Simulation summary

tetragonal NiRb3O2 [P4_2/mnm, No. 136], Co replacing Ni, 1/4 substitution / r2SCAN+rVV10 / total spin magnetic moment of the cell 5 μB / largest local magnetic moment (spin contribution) 1.744 μB
W2TiMoTe8 [Pmm2], Bi substituting for Ti, 1 in 4 / N12 / N(E) within ~0.4 eV of EF 0.429 states/eV per atom
tetragonal dititanium carbide (Ti2C) [I4_1/amd, No. 141] / HSE06 / N(E) within ~0.4 eV of EF 0.324 states/eV per atom
orthorhombic In2PAs (110) [Pmn2_1, No. 31], 8.2-Å-thick slab / HISS / CBM depth below vacuum 3.89 eV